We ran PET-OMat-S (machine-learned potential) on HfMnIrRh (F4̄3m) and found that its atomic volume is 15.9 Å³ per atom.
When MoCo5 (Cmmm) is calculated with DFT (PBEsol), the atomic volume is 10.9 Å³ per atom.
When MgCd₃S₃Se (Pmmm) (biaxially strained by +0.75% in the (100) plane) is calculated with PET-MAD-S 1.6 (machine-learned potential), the atomic volume is 20.5 Å³ per atom.
When Cu₄In₃Sn₃Sb₂ (R3m) is calculated with r2SCAN meta-GGA, the atomic volume is 21.9 Å³ per atom.
We ran SevenNet-0+D3(BJ) (machine-learned potential) on Ga₄GeSb₂Te (Fmm2) (atomic ordering with I4̄2m symmetry) and found that its atomic volume is 27.8 Å³ per atom.
When Ba₂Mg₄CoPt (Pm) is calculated with DFT (PBEsol), the atomic volume is 25.1 Å³ per atom.
We ran DFT (PBEsol) on Co₃AuSn₆ (R3̄m) and found that its atomic volume is 19.0 Å³ per atom.
We ran r2SCAN meta-GGA on SrCaPd₂Al₄Si₂ (C2) (biaxially strained by +1.2% in the (100) plane) and found that its atomic volume is 19.3 Å³ per atom.